Simulation summary

When a Ti atom (bonded to 1 O at 1.92 Å and 4 N at 2.00 to 2.29 Å; bonded to the added N; in the electrode's outer plane that the polarization points away from) at interstitial N (1.4 Å outside the electrode's outer plane that the polarization points away from) in a stack of TiN(111)/Hf₀.₅Zr₀.₅O₂ (orthorhombic)/TiN(111) + 5.6 O/nm² is calculated with r2SCAN ΔSCF (remark: atoms' shifts narrowly missed their lab check; one small model of the interface; the oxide has a head-to-head domain wall; includes a wider rearrangement of the stack; atoms move off their sites), the core-level Ti 2p3/2 binding energy (from the Fermi level, calibrated to one measured line) is 454.98 eV and the core-level Ti 2p binding-energy shift (relative to the mean line inside the electrode without the defect) is -0.18 eV.